Calculated properties

Compound, Symmetry, System, Functional, Remark, Result
CoNi5, "P4/mmm, tetragonal", "(001) biaxial strain, ε = +1%", r²SCAN-L, -, density of states within about 0.2 eV of the Fermi level 1.241 states/eV per atom; spin polarisation near the Fermi level -75.67 %; largest spin moment on one atom 1.743 μB
Au2InSn, "R3m, rhombohedral", -, r2SCAN meta-GGA, -, volume 23.1 Å³/atom
Ge2Si7C, "Imm2, orthorhombic", -, r2SCAN meta-GGA, -, formation energy 0.21 eV/atom
Y3ScGeBiSe2, "Pm, monoclinic", -, PET-OMat-S (machine-learned potential), -, shear modulus (Hill average) 34.93 GPa; Young's modulus (Hill average) 88.42 GPa; Poisson's ratio (Hill average) 0.266; longitudinal speed of sound in a polycrystal 4.244 km/s; transverse speed of sound in a polycrystal 2.397 km/s; elastic Debye temperature 269.2 K
W2V2S5Te3, "P3m1, trigonal", -, HLE17, doubtful, density of states within about 0.4 eV of the Fermi level 0.272 states/eV per atom; largest spin moment on one atom 1.896 μB
CsInCl3, "Pm-3m, cubic", -, r2SCAN meta-GGA, -, density of states within about 0.2 eV of the Fermi level 0.170 states/eV per atom
HfSn2ZrS8, "C2/m, monoclinic", -, rMS-RPBEl, -, calculated band gap 0.59 eV
NaKIn2O2, "Cm, monoclinic", -, r2SCAN meta-GGA, -, hole mass (harmonic mean over directions) 0.800 m_e